| compound | case | method | remark | isotropic ⁶⁹Ga hyperfine coupling [MHz] | principal ⁶⁹Ga hyperfine value (smallest in size) [MHz] | principal ⁶⁹Ga hyperfine value (middle in size) [MHz] | principal ⁶⁹Ga hyperfine value (largest in size) [MHz] |
|---|---|---|---|---|---|---|---|
| Ga₂O₃ in the amorphous phase | Ga atom (neighbours O at 1.81, 1.85, 1.85 and 1.87 Å; nearest metal Ga at 2.90 Å; 4.75 Å from the defect) at an O vacancy holding one H (charge 0; as H on metal; the missing O was bonded to 3 Ga; nearest metals Ga at 1.7 Å, Ga at 1.8 Å, Ga at 2.1 Å, Ga at 3.4 Å and Ga at 3.4 Å) | LAK on r2SCAN geometries | not checked against measurements; a learned potential made the glass; the isotropic part lacks core polarization; this form is never the stable one in HSE06 | 35.1 | 33.0 | 33.1 | 39.2 |
| InGaZnO₄ (amorphous, low density, 5.24 g/cm³) | Ga atom (neighbours O at 1.82, 1.85 and 1.86 Å; nearest metal Zn at 3.05 Å; 3.14 Å from the defect) with the most spin in its sphere at an O vacancy (charge +1; the missing O was bonded to 2 In and 1 Ga; nearest metals In at 2.4 Å, In at 2.5 Å, Ga at 3.1 Å, Ga at 3.1 Å and In at 3.5 Å) | HSE06 on r2SCAN geometries | not checked against measurements; a learned potential made the glass; this method's Ga and In couplings were 30 to 70% too small in two measured radicals; the isotropic part lacks core polarization; this form is never the stable one in HSE06 | 1997 | 1924 | 1927 | 2139 |